Task: estimate the GGA-PBEsol result for Sr3PbSe4 in Pmmm, No. 47.
Answer: lowest optical phonon at the zone centre (negative if imaginary) 45.22 cm⁻¹